Relaxed structures from a DFT study of a Ge dangling bond (backed by three Ge) near the interface of Al2O3 on Ge(001)

They can include metastable forms and reference structures, such as a clean host or a free molecule. Learned potentials proposed many of the starting structures, and made any amorphous part.

A reaction's end (Al52ClGe96H4O90, net moment 1 μB), relaxed in r2SCAN:
243
Lattice="11.3521 0 0 0 11.3521 0 0.9681 0.4424 29.8057" pbc="T T T"
O 8.492 8.717 0.081
Ge 4.987 10.558 0.411
Ge 4.103 4.196 0.508
Ge 10.658 4.864 0.628
Ge 7.447 1.408 0.742
Ge 1.873 1.813 0.676
Ge 1.095 6.584 0.824
Ge 7.402 7.422 0.801
Ge 9.831 9.669 0.893
Ge 5.914 2.989 1.835
Ge 3.293 0.233 1.917
Ge 0.19 3.014 1.993
Ge 8.817 5.799 2.001
Ge 5.786 8.774 1.964
Ge 3 5.741 2.068
Ge 0.196 8.461 2.11
Ge 8.733 0.038 2.231
Ge 7.306 4.401 3.336
Ge 1.722 10.083 3.268
Ge 4.446 7.25 3.368
Ge 10.213 1.536 3.451
Ge 4.59 1.602 3.453
Ge 1.681 4.281 3.525
Ge 7.281 9.964 3.549
Ge 10.14 7.161 3.595
Ge 0.333 0.121 4.805
Ge 8.726 2.96 4.806
Ge 5.921 5.842 4.785
Ge 3.047 8.656 4.802
Ge 5.937 0.134 4.889
Ge 3.136 2.924 4.914
Ge 0.253 5.725 4.908
Ge 8.735 8.607 4.96
Ge 4.483 10.055 6.248
Ge 1.706 1.509 6.306
Ge 7.359 1.546 6.29
Ge 10.157 4.339 6.28
Ge 4.537 4.411 6.259
Ge 1.657 7.22 6.263
Ge 7.318 7.183 6.321
Ge 10.217 10.074 6.252
Ge 8.805 0.135 7.689
Ge 11.598 2.94 7.683
Ge 5.938 2.979 7.69
Ge 3.103 5.813 7.673
Ge 8.77 5.771 7.704
Ge 11.594 8.632 7.686
Ge 5.907 8.652 7.682
Ge 3.111 11.445 7.714
Ge 4.53 1.538 9.119
Ge 10.208 1.542 9.128
Ge 1.676 4.381 9.095
Ge 7.374 4.36 9.118
Ge 4.506 7.232 9.096
Ge 10.179 7.207 9.127
Ge 1.671 10.04 9.095
Ge 7.358 10.061 9.099
Ge 3.062 2.926 10.522
Ge 8.782 2.948 10.542
Ge 5.959 5.819 10.469
Ge 11.628 5.802 10.547
Ge 3.075 8.631 10.502
Ge 8.758 8.638 10.539
Ge 5.985 11.506 10.549
Ge 11.646 11.479 10.508
Ge 4.535 4.386 11.824
Ge 4.487 10.069 11.875
Ge 10.204 10.104 11.895
Ge 1.661 1.511 12.013
Ge 7.415 1.553 12.023
Ge 10.231 4.334 11.954
Ge 7.325 7.204 11.96
Ge 1.678 7.262 11.978
Ge 5.918 3.041 13.309
Ge 3.156 5.771 13.26
Ge 8.808 5.771 13.324
Ge 5.849 8.663 13.307
Ge 11.609 8.761 13.358
Ge 3.124 11.427 13.397
Ge 8.928 11.506 13.426
Ge 11.535 2.859 13.467
Ge 1.788 4.307 14.646
Ge 7.331 10.085 14.612
Ge 4.641 1.489 14.725
Ge 10.178 7.297 14.682
Ge 7.442 4.312 14.78
Ge 4.462 7.198 14.757
Ge 1.63 10.15 14.926
Ge 10.116 1.615 15.16
Ge 11.752 5.878 15.835
Ge 6.437 0.493 15.991
Ge 6.255 6.053 15.989
Ge 8.552 8.576 16.023
Ge 3.107 2.792 16.105
Ge 2.774 8.359 16.156
Ge 7.938 2.465 16.386
Ge 0.568 0.443 16.576
O 7.46 7.238 16.673
O 1.487 7.058 16.823
H 11.029 5.191 17.007
O 1.769 1.913 17.094
O 6.397 3.136 17.385
O 9.113 9.503 17.366
H 5.913 11.528 17.38
O 3.594 9.122 17.463
O 3.595 3.541 17.648
O 5.778 5.846 17.72
O 8.722 2.317 18.074
O 11.716 11.015 18.101
O 6.492 9.164 18.189
Al 5.265 4.218 18.4
Al 6.613 7.352 18.536
Al 1.852 3.148 18.581
Al 1.008 6.758 18.589
Al 4.798 9.18 18.683
O 1.706 5.089 18.807
Al 7.074 2.415 18.995
O 11.422 3.064 18.996
Al 8.361 9.38 18.977
O 5.796 1.288 19.232
O 1.284 8.331 19.184
O 10.767 6.205 19.332
O 8.157 7.581 19.376
Al 11.715 9.787 19.391
Al 9.886 2.216 19.557
O 5.083 7.683 19.571
O 6.633 3.96 19.732
O 4.382 4.751 19.833
O 10.075 9.173 19.822
O 4.472 10.401 19.919
O 7.728 10.662 20.043
Al 11.214 4.582 20.051
O 2.495 3.011 20.238
Al 6.042 11.292 20.215
Al 2.728 4.932 20.33
Al 9.803 7.445 20.303
O 8.128 1.889 20.372
O 10.281 0.7 20.589
O 9.79 3.736 20.713
O 1.374 10.704 20.707
Al 5.642 4.409 21.141
O 2.992 6.591 21.052
Al 3.117 10.488 21.088
O 1.084 4.993 21.287
Al 4.566 7.506 21.271
Al 8.547 11.667 21.371
Al 8.432 3.106 21.639
Al 11.645 0.445 21.68
O 5.681 6.113 21.682
O 11.218 7.431 21.693
O 8.812 6.974 21.8
Al 2.752 2.395 21.886
Al 1.441 6.652 21.904
O 3.481 0.658 22.023
O 3.531 9.008 22.003
O 6.301 11.525 21.988
O 4.578 3.277 22.065
O 6.272 8.499 22.085
Al 7.103 6.959 22.267
O 1.003 1.891 22.361
O 7.257 4.164 22.362
O 8.832 1.666 22.62
O 8.519 10.324 22.678
Al 10.09 7.137 23.014
Al 4.947 0.607 23.064
Al 6.779 9.841 23.109
O 11.309 10.901 23.198
O 2.605 3.255 23.53
O 1.823 6.732 23.556
Al 4.331 3.443 23.818
Al 3.863 9.093 23.761
O 7.403 6.406 23.925
O 5.147 10.38 23.864
Al 9.785 10.24 23.953
Al 0.943 2.685 24.092
Al 7.135 4.536 24.126
O 10.517 5.814 24.129
O 10.028 8.459 24.166
O 4.868 1.82 24.331
Al 8.904 1.842 24.34
O 4.482 7.618 24.323
O 10.36 2.895 24.447
O 5.316 4.755 24.52
Al 1.072 10.937 24.62
O 7.423 2.749 24.679
Al 0.903 5.947 24.704
O 2.631 10.068 24.664
O 7.146 9.071 24.827
O 9.097 11.546 25.004
O 1.357 1.26 25.133
O 0.9 4.259 25.228
Al 10.039 4.475 25.248
Al 4.839 6.326 25.37
Al 7.61 7.4 25.363
O 8.295 4.727 25.576
O 11.277 10.01 25.623
Al 10.711 8.205 25.915
Al 5.267 1.49 26.078
O 12.069 7.008 26.103
O 6.638 11.7 26.173
Al 6.444 9.944 26.254
O 6.287 6.791 26.431
O 9.031 7.571 26.378
Al 3.276 10.218 26.389
O 3.764 0.656 26.538
Al 7.456 3.315 26.491
O 3.575 5.927 26.533
Al 8.431 11.608 26.708
Al 2.152 1.508 26.877
O 8.693 2.1 26.908
O 5.784 2.954 26.857
O 2.769 3.197 26.888
O 4.895 9.616 26.935
Al 1.018 3.956 27.029
O 10.566 4.548 26.98
O 2.741 8.605 27.026
Al 2.151 6.92 27.276
O 7.936 9.909 27.296
O 1.7 11.012 27.252
O 11.829 2.309 27.446
Al 11.323 10.408 27.454
H 9.948 4.906 27.634
O 10.01 11.549 27.627
O 10.703 8.774 27.659
Al 3.565 4.528 27.77
Al 10.179 1.938 27.919
Al 8.955 8.586 27.926
O 1.782 5.206 28.019
Al 6.306 6.656 28.236
Al 3.956 8.649 28.449
Cl 7.858 4.651 28.493
O 5.098 5.272 28.622
H 5.586 10.566 28.827
O 7.938 7.44 28.892
O 2.394 1.34 29.049
O 2.643 7.369 29.007
O 5.369 7.857 29.031
Al 2.128 10.98 29.023
O 11.784 10.627 29.309
O 9.727 2.414 29.528
O 3.38 9.962 29.482
O 3.729 3.595 29.629
O 7.322 0.724 29.699

A reaction's end (Al52ClGe96H4O90, net moment 1 μB), relaxed in r2SCAN:
243
Lattice="11.3521 0 0 0 11.3521 0 0.9681 0.4424 29.8057" pbc="T T T"
O 8.458 8.81 0.091
Ge 5.051 10.504 0.449
Ge 4.433 4.191 0.485
Ge 2.092 1.944 0.568
Ge 7.509 1.37 0.708
Ge 10.639 4.816 0.656
Ge 7.515 7.397 0.796
Ge 9.892 9.663 0.846
Ge 1.216 6.431 0.854
Ge 3.376 0.246 1.919
Ge 6.005 2.882 1.93
Ge 3.19 5.679 2.032
Ge 0.272 8.392 2.02
Ge 5.897 8.742 2.002
Ge 0.427 2.987 2.11
Ge 8.881 5.743 2.091
Ge 8.847 11.38 2.204
Ge 1.767 10.051 3.218
Ge 7.365 4.351 3.397
Ge 4.539 7.229 3.382
Ge 4.659 1.547 3.511
Ge 10.341 1.496 3.451
Ge 7.385 9.978 3.548
Ge 1.867 4.29 3.57
Ge 10.223 7.166 3.59
Ge 8.839 2.928 4.817
Ge 5.985 5.81 4.825
Ge 3.114 8.647 4.785
Ge 0.407 11.403 4.826
Ge 6.024 0.096 4.928
Ge 0.358 5.729 4.902
Ge 3.241 2.89 4.983
Ge 8.817 8.595 4.966
Ge 1.768 1.472 6.315
Ge 7.452 1.526 6.303
Ge 10.254 4.331 6.271
Ge 4.619 4.393 6.311
Ge 1.735 7.219 6.272
Ge 7.394 7.17 6.324
Ge 4.551 10.024 6.257
Ge 10.285 10.041 6.282
Ge 0.313 2.919 7.691
Ge 6.03 2.955 7.715
Ge 3.166 5.801 7.694
Ge 8.849 5.755 7.702
Ge 0.313 8.608 7.711
Ge 5.971 8.623 7.694
Ge 3.182 11.419 7.727
Ge 8.874 11.462 7.712
Ge 4.596 1.521 9.124
Ge 10.267 1.531 9.139
Ge 1.733 4.365 9.102
Ge 7.451 4.353 9.128
Ge 4.566 7.218 9.114
Ge 10.241 7.188 9.139
Ge 1.733 10.027 9.108
Ge 7.411 10.043 9.107
Ge 3.122 2.912 10.525
Ge 6.019 5.802 10.479
Ge 3.13 8.616 10.518
Ge 8.81 8.62 10.545
Ge 0.351 11.467 10.516
Ge 8.841 2.936 10.557
Ge 11.68 5.781 10.558
Ge 6.039 11.487 10.56
Ge 4.586 4.375 11.828
Ge 4.535 10.06 11.885
Ge 10.25 10.093 11.892
Ge 1.713 1.502 12.015
Ge 7.462 1.541 12.029
Ge 10.281 4.323 11.966
Ge 1.722 7.248 11.982
Ge 7.372 7.194 11.968
Ge 5.953 3.023 13.317
Ge 3.201 5.762 13.262
Ge 8.853 5.764 13.332
Ge 5.891 8.654 13.314
Ge 11.642 8.747 13.357
Ge 3.162 11.414 13.403
Ge 8.978 11.498 13.425
Ge 11.58 2.846 13.468
Ge 1.823 4.303 14.64
Ge 7.375 10.082 14.606
Ge 4.665 1.478 14.738
Ge 10.209 7.294 14.694
Ge 7.459 4.326 14.774
Ge 4.483 7.205 14.759
Ge 1.646 10.15 14.917
Ge 10.134 1.629 15.15
Ge 11.783 5.869 15.832
Ge 6.47 0.484 15.986
Ge 6.269 6.061 15.989
Ge 8.572 8.572 16.034
Ge 3.12 2.787 16.105
Ge 2.778 8.362 16.153
Ge 7.919 2.487 16.373
Ge 0.57 0.447 16.562
O 7.476 7.237 16.675
O 1.501 7.06 16.824
H 11.058 5.172 16.997
O 1.773 1.913 17.086
O 6.366 3.15 17.365
O 9.104 9.507 17.381
H 5.977 11.52 17.385
O 3.582 9.144 17.457
O 3.582 3.559 17.641
O 5.772 5.859 17.715
O 8.693 2.339 18.048
O 11.701 11.007 18.075
O 6.471 9.162 18.183
Al 5.236 4.237 18.392
Al 6.591 7.359 18.544
Al 1.831 3.158 18.562
Al 0.988 6.77 18.587
Al 4.779 9.193 18.682
O 1.678 5.097 18.797
Al 7.033 2.423 18.972
O 11.399 3.071 18.966
Al 8.34 9.383 18.986
O 5.759 1.288 19.205
O 1.265 8.342 19.18
O 10.743 6.223 19.319
O 8.13 7.588 19.386
Al 11.688 9.791 19.378
Al 9.852 2.235 19.523
O 5.048 7.692 19.567
O 6.591 3.965 19.721
O 4.353 4.793 19.82
O 10.053 9.177 19.833
O 4.445 10.409 19.92
Al 11.186 4.591 20.02
O 7.689 10.67 20.04
O 2.484 3.02 20.211
Al 6.007 11.312 20.217
O 8.089 1.902 20.337
Al 2.696 4.937 20.324
Al 9.776 7.447 20.324
O 10.244 0.713 20.531
O 9.748 3.756 20.662
O 1.348 10.721 20.676
Al 5.609 4.443 21.131
O 2.937 6.591 21.066
Al 3.082 10.494 21.079
Al 8.529 0.33 21.344
O 1.046 4.974 21.27
Al 4.505 7.514 21.257
Al 11.604 0.471 21.623
Al 8.387 3.14 21.592
O 5.635 6.145 21.69
O 11.154 7.388 21.713
O 8.759 6.992 21.809
Al 2.704 2.411 21.863
Al 1.381 6.62 21.92
O 3.426 0.671 22.011
O 3.492 9.008 21.998
O 6.246 11.553 21.987
O 4.55 3.314 22.055
O 6.226 8.538 22.099
O 0.942 1.928 22.299
O 7.241 4.233 22.325
Al 7.054 7.004 22.271
O 8.798 1.695 22.563
O 8.484 10.362 22.672
Al 4.887 0.628 23.059
Al 10.018 7.124 23.05
Al 6.744 9.89 23.109
O 11.253 10.916 23.115
O 2.546 3.287 23.478
O 1.718 6.698 23.577
Al 4.267 3.488 23.804
Al 3.835 9.087 23.756
O 7.368 6.461 23.94
O 5.087 10.402 23.857
Al 0.867 2.729 24.03
Al 9.751 10.288 23.97
Al 7.084 4.61 24.085
O 10.367 5.808 24.224
O 9.983 8.487 24.159
O 4.783 1.853 24.313
Al 8.829 1.864 24.276
O 10.263 2.921 24.418
O 4.413 7.62 24.39
O 5.278 4.797 24.514
Al 1.039 10.939 24.509
O 7.332 2.786 24.563
O 2.56 10.017 24.643
Al 12.118 5.95 24.726
O 7.098 9.136 24.829
O 1.307 1.257 25.012
O 8.976 11.598 24.986
O 0.85 4.261 25.186
Al 9.909 4.428 25.388
Al 4.861 6.356 25.441
Al 7.601 7.482 25.367
O 11.19 10.132 25.526
O 8.127 4.737 25.66
Al 10.682 8.299 25.912
Al 5.121 1.497 26.056
O 12.001 7.031 26.115
O 6.519 0.402 26.173
Al 7.253 3.276 26.32
Al 6.362 9.993 26.257
O 9.009 7.656 26.387
Al 3.186 10.137 26.381
O 3.687 0.58 26.462
O 6.305 6.893 26.47
Al 2.089 1.451 26.712
O 2.748 3.095 26.651
O 3.734 5.885 26.716
Al 8.331 11.706 26.723
O 5.6 3.018 26.816
O 8.441 2.177 26.923
O 4.822 9.585 26.936
Al 0.883 3.842 26.96
O 10.418 4.052 27.041
O 2.666 8.529 27.057
O 1.657 11.005 27.217
Al 2.074 6.838 27.337
O 7.847 9.989 27.317
Al 11.221 10.66 27.388
O 11.906 2.16 27.46
O 9.926 0.441 27.553
Al 3.463 4.344 27.606
O 10.605 9.047 27.567
Al 10.094 2.296 27.743
O 1.765 5.065 27.882
Al 8.922 8.694 27.916
Al 6.369 6.849 28.281
Al 3.868 8.615 28.464
O 6.216 5.207 28.871
Cl 10.992 6.849 28.943
O 7.965 7.486 28.887
H 5.552 10.489 28.9
O 2.711 7.206 29.025
Al 2.094 11.054 28.992
O 2.555 1.377 29.054
O 5.288 7.872 29.089
O 11.728 10.811 29.283
O 9.583 2.571 29.426
O 3.966 3.754 29.391
H 11.22 4.127 29.533
O 3.248 9.925 29.471
O 7.332 0.697 29.708

A reaction's end (Al52ClGe96H3O90), relaxed in r2SCAN:
242
Lattice="11.3521 0 0 0 11.3521 0 0.9681 0.4424 29.8057" pbc="T T T"
O 8.536 8.754 0.089
Ge 5.025 10.572 0.441
Ge 2.095 1.946 0.502
Ge 4.422 4.228 0.469
Ge 7.498 1.425 0.677
Ge 7.471 7.46 0.84
Ge 10.63 5.029 0.934
Ge 1.152 6.621 0.875
Ge 9.888 9.723 0.869
Ge 3.371 0.333 1.911
Ge 0.296 3.003 1.862
Ge 6.003 2.951 1.915
Ge 3.134 5.754 1.958
Ge 5.851 8.816 1.999
Ge 0.253 8.529 2.105
Ge 8.78 0.073 2.193
Ge 8.824 5.93 2.255
Ge 1.765 10.165 3.247
Ge 10.281 1.573 3.389
Ge 1.745 4.331 3.431
Ge 7.322 4.419 3.421
Ge 4.486 7.278 3.354
Ge 4.648 1.63 3.506
Ge 7.338 10.034 3.559
Ge 10.208 7.322 3.698
Ge 0.366 0.172 4.796
Ge 8.807 2.991 4.802
Ge 5.928 5.878 4.817
Ge 3.089 8.707 4.774
Ge 5.983 0.163 4.923
Ge 3.15 2.978 4.895
Ge 0.325 5.775 4.879
Ge 8.766 8.713 5.028
Ge 1.74 1.552 6.297
Ge 7.42 1.585 6.294
Ge 10.225 4.385 6.263
Ge 4.543 4.451 6.271
Ge 7.35 7.224 6.326
Ge 1.707 7.267 6.253
Ge 4.525 10.075 6.253
Ge 10.259 10.157 6.29
Ge 3.145 0.124 7.701
Ge 8.841 0.191 7.723
Ge 0.286 2.978 7.683
Ge 5.971 3.014 7.676
Ge 8.813 5.802 7.688
Ge 3.128 5.857 7.685
Ge 0.278 8.668 7.679
Ge 5.938 8.676 7.695
Ge 4.565 1.565 9.107
Ge 10.245 1.594 9.143
Ge 1.704 4.417 9.099
Ge 7.408 4.394 9.104
Ge 10.211 7.239 9.118
Ge 4.537 7.262 9.108
Ge 1.706 10.073 9.089
Ge 7.387 10.092 9.102
Ge 6.008 0.178 10.546
Ge 3.093 2.951 10.512
Ge 8.803 2.985 10.545
Ge 5.989 5.841 10.467
Ge 11.648 5.829 10.545
Ge 3.098 8.659 10.503
Ge 8.783 8.66 10.534
Ge 11.675 11.506 10.502
Ge 4.563 4.405 11.818
Ge 4.511 10.092 11.873
Ge 10.23 10.125 11.884
Ge 1.689 1.532 12.005
Ge 7.438 1.573 12.018
Ge 10.25 4.363 11.955
Ge 7.349 7.225 11.957
Ge 1.699 7.284 11.973
Ge 5.933 3.05 13.305
Ge 3.175 5.786 13.251
Ge 8.825 5.791 13.325
Ge 5.866 8.678 13.301
Ge 11.622 8.775 13.349
Ge 3.141 11.441 13.392
Ge 8.95 11.52 13.415
Ge 11.552 2.872 13.454
Ge 1.804 4.316 14.632
Ge 7.355 10.093 14.6
Ge 4.654 1.497 14.72
Ge 10.194 7.313 14.681
Ge 7.451 4.328 14.77
Ge 4.472 7.214 14.751
Ge 1.642 10.159 14.913
Ge 10.126 1.631 15.147
Ge 11.763 5.881 15.821
Ge 6.451 0.495 15.976
Ge 6.259 6.059 15.978
Ge 8.557 8.576 16.022
Ge 3.109 2.792 16.092
Ge 2.77 8.359 16.149
Ge 7.931 2.477 16.363
Ge 0.567 0.437 16.559
O 7.472 7.231 16.663
O 1.492 7.054 16.819
H 11.035 5.189 16.987
O 1.768 1.907 17.075
O 6.373 3.131 17.365
O 9.101 9.5 17.372
H 5.946 11.532 17.373
O 3.574 9.124 17.463
O 3.584 3.545 17.634
O 5.775 5.842 17.707
O 8.702 2.318 18.044
O 11.711 10.988 18.073
O 6.472 9.139 18.178
Al 5.246 4.217 18.385
Al 6.597 7.337 18.536
Al 1.836 3.136 18.559
Al 0.989 6.742 18.582
Al 4.781 9.163 18.678
O 1.686 5.074 18.797
Al 7.044 2.398 18.966
O 11.406 3.043 18.971
Al 8.348 9.356 18.978
O 5.771 1.263 19.207
O 1.268 8.31 19.184
O 10.746 6.19 19.323
O 8.138 7.562 19.378
Al 11.695 9.764 19.371
Al 9.862 2.2 19.524
O 5.057 7.664 19.566
O 6.607 3.94 19.72
O 4.364 4.762 19.817
O 10.06 9.148 19.825
O 4.452 10.379 19.915
Al 11.19 4.56 20.027
O 7.696 10.635 20.035
O 2.492 2.992 20.208
Al 6.015 11.279 20.21
O 8.102 1.866 20.328
Al 2.706 4.907 20.323
Al 9.781 7.419 20.32
O 10.255 0.672 20.538
O 9.76 3.717 20.674
O 1.356 10.677 20.681
Al 5.62 4.407 21.127
O 2.952 6.556 21.074
Al 3.092 10.455 21.076
O 1.055 4.948 21.272
Al 4.524 7.476 21.255
Al 8.536 11.637 21.337
Al 11.612 0.416 21.635
Al 8.394 3.096 21.592
O 5.649 6.105 21.691
O 11.162 7.363 21.712
O 8.769 6.951 21.807
Al 2.725 2.365 21.852
Al 1.392 6.596 21.918
O 3.447 0.63 22.005
O 4.568 3.275 22.048
O 3.508 8.968 21.99
O 6.262 11.504 21.983
O 6.239 8.491 22.106
O 0.965 1.869 22.298
O 7.255 4.188 22.336
Al 7.068 6.956 22.281
O 8.79 1.64 22.554
O 8.496 10.309 22.669
Al 10.031 7.078 23.047
Al 4.904 0.579 23.055
Al 6.757 9.844 23.11
O 11.262 10.86 23.136
O 2.572 3.225 23.473
O 1.715 6.687 23.581
Al 3.849 9.04 23.746
Al 4.291 3.44 23.799
O 5.104 10.354 23.858
Al 0.894 2.665 24.021
O 7.391 6.417 23.951
Al 9.754 10.221 23.969
Al 7.106 4.559 24.096
O 10.384 5.751 24.207
O 9.986 8.423 24.18
O 4.825 1.81 24.302
Al 8.857 1.802 24.261
O 10.293 2.859 24.366
O 4.436 7.575 24.379
O 5.299 4.751 24.517
Al 1.043 10.88 24.536
O 7.373 2.731 24.577
O 2.579 9.979 24.628
Al 12.131 5.894 24.714
O 7.131 9.094 24.838
O 1.313 1.202 25.03
O 9.017 11.544 24.988
O 0.882 4.206 25.159
Al 9.933 4.351 25.34
Al 4.894 6.32 25.436
Al 7.641 7.442 25.375
O 11.215 10.041 25.565
O 8.16 4.685 25.662
Al 10.713 8.227 25.944
Al 5.164 1.45 26.044
O 12.008 6.942 26.135
O 6.562 11.705 26.171
Al 7.301 3.217 26.335
Al 6.409 9.948 26.275
O 3.723 0.533 26.432
O 9.038 7.611 26.425
Al 3.237 10.097 26.354
O 6.333 6.865 26.472
O 2.782 3.048 26.619
Al 2.131 1.398 26.726
O 3.767 5.847 26.717
Al 8.38 11.655 26.727
O 5.64 2.967 26.812
Al 0.92 3.78 26.937
O 8.475 2.111 26.956
O 10.453 3.921 26.96
O 2.744 8.459 26.963
O 4.87 9.561 26.969
O 1.701 10.933 27.218
Al 2.115 6.782 27.29
O 7.907 9.947 27.325
Al 11.268 10.556 27.418
O 11.969 2.111 27.503
Al 3.484 4.297 27.582
O 10.703 8.905 27.645
O 9.984 11.718 27.552
Al 10.149 2.229 27.749
O 1.791 5.017 27.863
Al 8.978 8.655 27.952
Al 6.376 6.817 28.281
Al 3.854 8.58 28.432
O 6.28 5.171 28.871
Cl 10.505 5.891 28.921
O 7.934 7.523 28.924
H 5.537 10.516 28.901
O 2.661 1.328 28.986
O 2.491 7.311 28.991
Al 2.14 11.021 28.988
O 5.189 7.722 29.084
O 11.772 10.797 29.297
O 9.654 2.559 29.431
O 3.983 3.755 29.356
O 3.284 9.886 29.463
O 7.314 0.755 29.681
